Computed values

We ran RPA, on RPBE's structures on the (111) surface of Ru in Fm-3m and found that its adsorption energy of CO in the RPA is -1.54 eV.
When the (111) surface of L12 Ag3Au in Pm-3m is calculated with RPA, on RPBE's structures, the adsorption energy of CO in the RPA is -0.09 eV.